| Formula | Space group | Case | Functional | Remark | Substitution energy [eV] |
|---|---|---|---|---|---|
| TlMgKSiTe4 | No. 23 | substitutional Br impurity at the Te site (Br_Te), 1 of 16 replaced | r²SCAN+D3(BJ)-ATM | doubtful: it includes the strain energy of another functional's geometry | -0.28 |